At the DFT (LDA) level, the YScInN₃(010) surface (Imm2) (d_slab = 4.7 Å) (remark: doubtful: it includes the strain energy of another functional's geometry) shows a surface energy per unit area of 1.20 J m-2.